Relaxed structures from a DFT study of Al(CH3)2Cl2 adsorbed on Al/Ru-terminated RuAl(110)

They can include metastable forms and reference structures, such as a clean host or a free molecule. Learned potentials proposed many of the starting structures, and made any amorphous part.

A slab (Al33C2Cl2H6Ru32), relaxed in rev-vdW-DF2 with the first 32 atoms held:
75
Lattice="10.3674 0 0 -3.4558 9.7744 0 0 0 25" pbc="T T F"
Ru 0.864 1.222 6
Al 3.456 1.222 6
Ru 6.048 1.222 6
Al 8.639 1.222 6
Al 0 3.665 6
Ru 2.592 3.665 6
Al 5.184 3.665 6
Ru 7.776 3.665 6
Ru -0.864 6.109 6
Al 1.728 6.109 6
Ru 4.32 6.109 6
Al 6.912 6.109 6
Al -1.728 8.553 6
Ru 0.864 8.553 6
Al 3.456 8.553 6
Ru 6.048 8.553 6
Al 0 0 8.116
Ru 2.592 0 8.116
Al 5.184 0 8.116
Ru 7.776 0 8.116
Ru -0.864 2.444 8.116
Al 1.728 2.444 8.116
Ru 4.32 2.444 8.116
Al 6.912 2.444 8.116
Al -1.728 4.887 8.116
Ru 0.864 4.887 8.116
Al 3.456 4.887 8.116
Ru 6.048 4.887 8.116
Ru -2.592 7.331 8.116
Al 0 7.331 8.116
Ru 2.592 7.331 8.116
Al 5.184 7.331 8.116
Ru 0.854 1.204 10.205
Ru 6.042 1.229 10.227
Al 8.635 1.223 10.222
Al 0.012 3.673 10.228
Ru 2.614 3.677 10.175
Al 5.201 3.657 10.23
Ru 7.788 3.668 10.217
Ru -0.867 6.098 10.207
Ru 4.32 6.118 10.204
Al 6.908 6.102 10.2
Ru 0.867 8.548 10.209
Al 3.444 8.548 10.225
Ru 6.042 8.544 10.213
Al -1.717 8.556 10.216
Al 3.472 1.205 10.254
Al 1.723 6.102 10.258
Al 1.762 2.458 12.143
Ru 7.754 0.007 12.293
Al 10.307 0.004 12.331
Ru -0.865 2.493 12.322
Al 6.925 2.452 12.344
Al 3.515 4.868 12.258
Ru 6.092 4.913 12.293
Al -0.055 7.344 12.262
Ru 7.736 7.321 12.273
Ru -0.886 9.743 12.345
Al 1.702 9.745 12.343
Ru 4.346 2.451 12.379
Al -1.673 4.907 12.355
Ru 2.536 7.278 12.399
Al 5.127 7.339 12.363
Ru 0.953 4.88 12.559
H 2.254 7.138 14.215
C 1.722 6.07 14.271
Cl 1.237 0.738 14.391
Al 1.3 3.474 14.612
Cl 3.613 3.059 14.783
H 0.842 6.358 14.869
H 2.441 5.589 14.959
H -0.501 3.093 16.372
C 0.517 3.513 16.401
H 0.442 4.541 16.788
H 1.111 2.92 17.112

A slab (Al33C2Cl2H6Ru32), relaxed in rev-vdW-DF2 with the first 32 atoms held:
75
Lattice="10.3674 0 0 -3.4558 9.7744 0 0 0 25" pbc="T T F"
Ru 0.864 1.222 6
Al 3.456 1.222 6
Ru 6.048 1.222 6
Al 8.639 1.222 6
Al 0 3.665 6
Ru 2.592 3.665 6
Al 5.184 3.665 6
Ru 7.776 3.665 6
Ru -0.864 6.109 6
Al 1.728 6.109 6
Ru 4.32 6.109 6
Al 6.912 6.109 6
Al -1.728 8.553 6
Ru 0.864 8.553 6
Al 3.456 8.553 6
Ru 6.048 8.553 6
Al 0 0 8.116
Ru 2.592 0 8.116
Al 5.184 0 8.116
Ru 7.776 0 8.116
Ru -0.864 2.444 8.116
Al 1.728 2.444 8.116
Ru 4.32 2.444 8.116
Al 6.912 2.444 8.116
Al -1.728 4.887 8.116
Ru 0.864 4.887 8.116
Al 3.456 4.887 8.116
Ru 6.048 4.887 8.116
Ru -2.592 7.331 8.116
Al 0 7.331 8.116
Ru 2.592 7.331 8.116
Al 5.184 7.331 8.116
Ru 0.854 1.204 10.205
Ru 6.042 1.229 10.227
Al 8.634 1.222 10.222
Al 0.012 3.673 10.228
Ru 2.614 3.677 10.175
Al 5.201 3.658 10.23
Ru 7.788 3.668 10.217
Ru -0.867 6.098 10.207
Ru 4.319 6.119 10.203
Al 6.907 6.102 10.2
Ru 0.866 8.549 10.21
Al 3.444 8.549 10.225
Ru 6.041 8.544 10.213
Al -1.718 8.556 10.216
Al 3.472 1.206 10.254
Al 1.723 6.102 10.258
Al 1.761 2.458 12.144
Ru 7.753 0.007 12.293
Al 10.307 0.004 12.33
Ru -0.865 2.492 12.322
Al 6.924 2.452 12.344
Al 3.515 4.869 12.257
Ru 6.092 4.914 12.293
Al -0.055 7.344 12.263
Ru 7.736 7.321 12.273
Ru -0.886 9.743 12.345
Al 1.702 9.745 12.343
Ru 4.346 2.451 12.379
Al -1.672 4.907 12.355
Ru 2.536 7.278 12.399
Al 5.127 7.34 12.362
Ru 0.955 4.88 12.561
H 2.256 7.14 14.214
C 1.727 6.07 14.27
Cl 1.235 0.741 14.39
Al 1.306 3.475 14.614
Cl 3.618 3.057 14.785
H 0.849 6.355 14.871
H 2.45 5.59 14.956
H -0.534 3.24 16.362
C 0.531 3.519 16.407
H 0.595 4.524 16.851
H 1.042 2.814 17.079

A slab (Al33C2Cl2H6Ru32), relaxed in rev-vdW-DF2 with the first 32 atoms held:
75
Lattice="10.3674 0 0 -3.4558 9.7744 0 0 0 25" pbc="T T F"
Ru 0.864 1.222 6
Al 3.456 1.222 6
Ru 6.048 1.222 6
Al 8.639 1.222 6
Al 0 3.665 6
Ru 2.592 3.665 6
Al 5.184 3.665 6
Ru 7.776 3.665 6
Ru -0.864 6.109 6
Al 1.728 6.109 6
Ru 4.32 6.109 6
Al 6.912 6.109 6
Al -1.728 8.553 6
Ru 0.864 8.553 6
Al 3.456 8.553 6
Ru 6.048 8.553 6
Al 0 0 8.116
Ru 2.592 0 8.116
Al 5.184 0 8.116
Ru 7.776 0 8.116
Ru -0.864 2.444 8.116
Al 1.728 2.444 8.116
Ru 4.32 2.444 8.116
Al 6.912 2.444 8.116
Al -1.728 4.887 8.116
Ru 0.864 4.887 8.116
Al 3.456 4.887 8.116
Ru 6.048 4.887 8.116
Ru -2.592 7.331 8.116
Al 0 7.331 8.116
Ru 2.592 7.331 8.116
Al 5.184 7.331 8.116
Ru 0.861 1.221 10.213
Al 3.454 1.22 10.222
Ru 6.054 1.223 10.21
Al 8.641 1.221 10.209
Al 0.008 3.672 10.218
Ru 2.58 3.671 10.218
Al 5.178 3.669 10.198
Ru 7.777 3.659 10.21
Ru -0.856 6.095 10.205
Ru 4.311 6.118 10.218
Al 6.913 6.111 10.221
Al -1.721 8.548 10.196
Ru 0.879 8.55 10.205
Al 3.452 8.543 10.218
Ru 6.047 8.556 10.212
Al 1.732 6.106 10.281
Al 5.146 0.033 12.316
Ru 7.769 0 12.284
Al 10.34 0.019 12.337
Al 1.76 2.413 12.332
Al 6.926 2.433 12.344
Ru -0.866 2.45 12.285
Ru 4.34 2.475 12.294
Al 3.418 4.914 12.329
Ru 6.025 4.858 12.294
Al 8.596 4.912 12.316
Al 0.048 7.297 12.267
Al 5.224 7.311 12.331
Ru -2.568 7.368 12.301
Ru -0.892 9.74 12.302
Ru 0.816 4.828 12.409
Ru 2.632 7.396 12.409
H -1.507 7.307 14.721
H -0.46 8.774 14.712
Cl 0.66 4.715 14.892
Cl 2.697 7.582 14.891
C -0.754 7.88 15.305
Al 0.8 6.774 15.86
H -1.28 8.261 16.199
C 1.21 6.483 17.749
H 2.101 5.851 17.881
H 0.372 5.991 18.267
H 1.399 7.438 18.265

A slab (Al33C2Cl2H6Ru32), relaxed in rev-vdW-DF2 with the first 32 atoms held:
75
Lattice="10.3674 0 0 -3.4558 9.7744 0 0 0 25" pbc="T T F"
Ru 0.864 1.222 6
Al 3.456 1.222 6
Ru 6.048 1.222 6
Al 8.639 1.222 6
Al 0 3.665 6
Ru 2.592 3.665 6
Al 5.184 3.665 6
Ru 7.776 3.665 6
Ru -0.864 6.109 6
Al 1.728 6.109 6
Ru 4.32 6.109 6
Al 6.912 6.109 6
Al -1.728 8.553 6
Ru 0.864 8.553 6
Al 3.456 8.553 6
Ru 6.048 8.553 6
Al 0 0 8.116
Ru 2.592 0 8.116
Al 5.184 0 8.116
Ru 7.776 0 8.116
Ru -0.864 2.444 8.116
Al 1.728 2.444 8.116
Ru 4.32 2.444 8.116
Al 6.912 2.444 8.116
Al -1.728 4.887 8.116
Ru 0.864 4.887 8.116
Al 3.456 4.887 8.116
Ru 6.048 4.887 8.116
Ru -2.592 7.331 8.116
Al 0 7.331 8.116
Ru 2.592 7.331 8.116
Al 5.184 7.331 8.116
Ru 0.862 1.216 10.21
Al 3.466 1.23 10.221
Ru 6.043 1.225 10.222
Al 8.636 1.226 10.201
Al 0.004 3.676 10.233
Ru 2.591 3.655 10.195
Ru 7.771 3.669 10.218
Ru -0.861 6.104 10.211
Al 1.728 6.111 10.23
Ru 4.329 6.114 10.194
Al 6.914 6.108 10.207
Al -1.73 8.549 10.211
Al 3.44 8.543 10.233
Ru 0.862 8.554 10.211
Ru 6.045 8.558 10.21
Al 5.188 3.654 10.254
Al 3.539 4.837 12.213
Ru 2.58 0.018 12.282
Ru 7.787 0.024 12.294
Ru 9.483 2.415 12.297
Al 1.685 2.478 12.311
Al 6.882 2.463 12.336
Al -1.672 4.873 12.341
Ru 6.1 4.934 12.339
Ru 7.746 7.323 12.291
Al -0.057 7.367 12.305
Al 5.136 7.353 12.315
Al 1.749 9.736 12.335
Al -3.45 9.765 12.348
Ru 4.287 2.396 12.404
Ru 0.898 4.943 12.362
Ru 2.547 7.288 12.363
H 6.01 4.878 14.396
Cl 2.226 5.661 14.519
Cl 3.845 2.428 14.883
H 5.578 6.413 15.259
C 5.605 5.318 15.357
Al 3.876 4.489 15.79
H 6.383 5.069 16.099
H 2.051 3.954 17.517
C 3.052 4.408 17.558
H 2.947 5.411 17.998
H 3.663 3.804 18.246

A slab (Al33C2Cl2H6Ru32), relaxed in rev-vdW-DF2 with the first 32 atoms held:
75
Lattice="10.3674 0 0 -3.4558 9.7744 0 0 0 25" pbc="T T F"
Ru 0.864 1.222 6
Al 3.456 1.222 6
Ru 6.048 1.222 6
Al 8.639 1.222 6
Al 0 3.665 6
Ru 2.592 3.665 6
Al 5.184 3.665 6
Ru 7.776 3.665 6
Ru -0.864 6.109 6
Al 1.728 6.109 6
Ru 4.32 6.109 6
Al 6.912 6.109 6
Al -1.728 8.553 6
Ru 0.864 8.553 6
Al 3.456 8.553 6
Ru 6.048 8.553 6
Al 0 0 8.116
Ru 2.592 0 8.116
Al 5.184 0 8.116
Ru 7.776 0 8.116
Ru -0.864 2.444 8.116
Al 1.728 2.444 8.116
Ru 4.32 2.444 8.116
Al 6.912 2.444 8.116
Al -1.728 4.887 8.116
Ru 0.864 4.887 8.116
Al 3.456 4.887 8.116
Ru 6.048 4.887 8.116
Ru -2.592 7.331 8.116
Al 0 7.331 8.116
Ru 2.592 7.331 8.116
Al 5.184 7.331 8.116
Ru 0.859 1.242 10.235
Al 3.465 1.215 10.212
Ru 6.047 1.217 10.207
Al 8.645 1.221 10.219
Ru 2.606 3.646 10.226
Al 0.022 3.687 10.239
Al 5.202 3.669 10.238
Ru 7.784 3.668 10.191
Ru -0.87 6.133 10.201
Al 1.71 6.085 10.226
Ru 4.313 6.115 10.204
Al 6.894 6.099 10.201
Ru 0.859 8.537 10.22
Al -1.731 8.574 10.202
Al 3.452 8.551 10.214
Ru 6.048 8.551 10.217
Al 8.584 4.947 12.24
Ru 4.426 2.423 12.33
Al 7.01 2.425 12.291
Ru -0.817 2.491 12.335
Al 3.381 4.91 12.267
Ru 2.559 7.321 12.3
Al 5.145 7.32 12.346
Ru 7.735 7.36 12.27
Ru -0.828 9.733 12.286
Ru 4.321 9.752 12.296
Al -0.004 0.042 12.361
Al 1.814 2.402 12.395
Ru 6.045 4.872 12.365
Al -0.017 7.272 12.37
Al 1.75 9.761 12.35
Ru 0.836 4.801 12.515
H -0.999 2.999 14.139
C -0.443 4.037 14.22
Cl 4.742 4.006 14.298
H -1.246 4.732 14.531
Al 1.888 4.413 14.7
Cl 2.075 2.199 15.147
H 0.002 3.769 15.212
H 2.801 6.333 16.097
C 2.093 5.514 16.302
H 1.135 5.976 16.587
H 2.47 4.938 17.16

A slab (Al33C2Cl2H6Ru32), relaxed in rev-vdW-DF2 with the first 32 atoms held:
75
Lattice="10.3674 0 0 -3.4558 9.7744 0 0 0 25" pbc="T T F"
Ru 0.864 1.222 6
Al 3.456 1.222 6
Ru 6.048 1.222 6
Al 8.639 1.222 6
Al 0 3.665 6
Ru 2.592 3.665 6
Al 5.184 3.665 6
Ru 7.776 3.665 6
Ru -0.864 6.109 6
Al 1.728 6.109 6
Ru 4.32 6.109 6
Al 6.912 6.109 6
Al -1.728 8.553 6
Ru 0.864 8.553 6
Al 3.456 8.553 6
Ru 6.048 8.553 6
Al 0 0 8.116
Ru 2.592 0 8.116
Al 5.184 0 8.116
Ru 7.776 0 8.116
Ru -0.864 2.444 8.116
Al 1.728 2.444 8.116
Ru 4.32 2.444 8.116
Al 6.912 2.444 8.116
Al -1.728 4.887 8.116
Ru 0.864 4.887 8.116
Al 3.456 4.887 8.116
Ru 6.048 4.887 8.116
Ru -2.592 7.331 8.116
Al 0 7.331 8.116
Ru 2.592 7.331 8.116
Al 5.184 7.331 8.116
Ru 0.859 1.208 10.212
Ru 6.038 1.223 10.21
Al 8.642 1.226 10.21
Ru 2.605 3.67 10.211
Al 5.174 3.654 10.22
Ru 7.78 3.667 10.207
Ru -0.871 6.108 10.206
Al 1.718 6.098 10.207
Ru 4.321 6.112 10.203
Al 6.904 6.106 10.21
Ru 6.054 8.545 10.208
Al -1.711 8.574 10.223
Ru 0.865 8.559 10.203
Al 3.459 8.556 10.2
Al 3.452 1.222 10.296
Al 0.008 3.664 10.254
Al 1.755 2.415 12.225
Al -0.009 0.037 12.348
Al 5.166 0.002 12.296
Al 6.931 2.427 12.296
Al 3.415 4.904 12.334
Ru 6.007 4.887 12.288
Al 8.543 4.958 12.289
Al 0.015 7.319 12.283
Ru 2.597 7.332 12.274
Al 5.181 7.329 12.345
Ru 7.758 7.371 12.277
Ru 4.327 9.763 12.282
Ru -0.859 2.447 12.377
Ru 4.339 2.518 12.44
Ru 0.867 4.879 12.384
Ru -0.892 9.722 12.527
Cl -0.601 4.086 14.213
Al 2.958 1.441 14.496
H -0.121 8.137 14.704
C -0.666 9.086 14.774
Cl 5.055 2.223 14.891
H -1.663 8.885 15.189
H -0.092 9.561 15.612
H 0.813 1.874 15.876
C 1.86 2.211 15.929
H 1.865 3.31 15.891
H 2.261 1.915 16.912
